Simulation summary

CCrNbSi (space group P4/mmm, no. 123) / MACE-MPA-0 (machine-learned potential) / elastic constant C44: 8.99 GPa / Poisson's ratio (Hill average): 0.311